r2SCAN+rVV10 predicts that Mg2RhAgSb2 [I-42d] has a formation energy of -0.4 eV atom⁻¹.

r2SCAN+rVV10 gives VO5As [P21/c] a density ρ of 3.76 g/cm3, a formation energy with respect to competing phases of 28 meV/atom and a cohesive energy of 5.05 eV atom⁻¹.

r²SCAN predicts that the (221) facet of Ta2Sc5N8 [C2/m] has a WF of 2.8 eV.

r2SCAN+U predicts that VSbO5 [Cc] has a volume per atom of 11 A^3/atom.

r²SCAN gives Ir24Ni11Sb [Pmmm] a formation energy of 0.0 eV atom⁻¹.

r²SCAN gives Co2Ti2GeTe [P-4m2] an ion-clamped dielectric constant (r²SCAN) of 18.70.

r2SCAN+U gives Ni7FeGe8Te8O48 [P-3] a density ρ of 6.15 g/cm3 and a formation energy with respect to competing phases of 25 meV/atom.

r2SCAN+rVV10 gives AlP [P63mc] a Wulff shape flatness of 1 and a mean specific surface energy of the Wulff polyhedron of 1.22 J/m^2.